[DFT-HSE06] aluminum nitride (AlN), Au-for-Al substitution (AuAl), charge +2, spin 1, about C3v symmetry, nucleus: N with 4 Al at 1.91 to 2.13 Å, 3.03 Å from the atom with the most spin: isotropic ¹⁴N hyperfine coupling a = 0.72 MHz, axial ¹⁴N hyperfine coupling b (A∥ = a + 2b) = 0.17 MHz, quadrupole coupling eQVzz/h of ¹⁴N = 2.48 MHz, field-gradient asymmetry η = 0.00, net spin on the atom (in its Voronoi cell) = 0.024 electrons, net s spin on the atom (in its PAW sphere) = 0.001 electrons